Calculations on Ga₄As₃Bi (space group Pmm2, no. 25) with r2SCAN meta-GGA yield a longest center-to-vertex distance in the As coordination polyhedron of 2.494 Å.